cubic cesium hafnium chloride in Fm3̄m; DD-RSH-CAM with spin-orbit coupling; calculated excess of the least direct gap over the band gap by DD-RSH-CAM: 0.00 eV